Computed values

alpha-NiS [#194] by LDA -> enthalpy of formation -0.48 eV per atom; vs measured: formation enthalpy = -92.8 kJ/mol (NiAs type, 298 K)
Cu3S2Se [P-6m2], -3% biaxial strain in the (0001) plane by SevenNet-l3i5 (machine-learned potential) -> atomic volume 17.3 Å3/atom
intermetallic LaNi2Zn [#194], biaxially strained by +3% in the (10-10) plane, cell otherwise fixed by MACE-MPA-0 (machine-learned potential) -> E_strained − E_unstrained 15.94 meV per atom, average in-plane normal stress (+ tensile, − compressive) 4.707 GPa
titanium vanadium oxide TiVO4 [#8] by PBE -> calculated E_gap 0.18 eV
cubic perovskite SrTiO3 by revPBE -> energy relative to the P63/mmc phase -36.10 meV per atom
SnC [P63mc], -1.6% uniaxial strain along [1-100] by PBE -> calculated E_gap 0.67 eV
spinel Y2CaS4 by PET-OMAD-S+D3(BJ) (machine-learned potential) -> atomic volume 25.4 Å3/atom
NiFePBr, 2D sheet, in-plane uniaxial ε = +1.6%, ⊥ shortest lattice translation, other dimensions kept constant by PBEsol -> average nearest-neighbor distance 2.199 Å, thickness d from the bottommost to the topmost atom 2.738 Å, shortest center-to-vertex distance in the Fe coordination polyhedron 2.147 Å, maximum first-shell Fe–neighbour separation r_max 2.576 Å
antiperovskite Sr3SnO [Pm-3m] by r2SCAN -> lowest optical phonon frequency at Γ (imaginary shown as negative) 81.15 cm⁻¹
SnGe2STe2 [#8] by HSE06@PBE -> calculated E_gap 0.92 eV
lanthanum yttrium scandium oxide La2YScO6 [#156] by PBEsol (remark: without LO-TO splitting) -> highest-frequency Γ mode without LO–TO splitting 593 cm⁻¹
PbHgSSe [#123] by r2SCAN -> crystal density 8.522 g cm⁻³, average nearest-neighbor distance 2.859 Å, cell parameter a 4.204 Å, lattice parameter c 5.719 Å, ⟨d_NN⟩ (Hg site, 6-fold coordination) 2.935 Å